First-principles data

* bulk Al2O3 crystal (R-3c), etch reaction 1/2 Al2O3(s) + 3 HCl(g) + 2 N2H4(g) → AlCl3(N2H4)2(g) + 1.5 H2O(g): r²SCAN+rVV10 overall reaction energy per atom removed -1.45 eV
* GeO2 in the amorphous state, reaction Ge-O + HBr → Ge-Br + H-O of one molecule with one Ge-O bond, attack on the Ge of an GeO4 unit at one 1.75 Å bond chosen for a low saddle point, leaving O shared by 2 Ge with a bridging angle of 127°: transition-state theory on r²SCAN+rVV10 (remark: not checked against measurements; a learned potential made the glass; the highest of 2 saddles; no tunnelling or back reaction) log10 of the attempt frequency in s⁻¹ at 900 °C, including the zero-point energy factor 11.9